Er2Pt2In (P4/mbm)
functional: SevenNet-0 (machine-learned potential)
V/N: 22 Å^3/atom

SrCoInO6 (P-31c)
functional: r2SCAN
theoretical density: 4.696 g/cc
mean nearest-neighbour (NN) spacing: 1.934 Å
cell parameter a: 5.301 Å
lattice constant c: 10.38 Å
mean In-site bond distance (CN = 6): 2.146 Å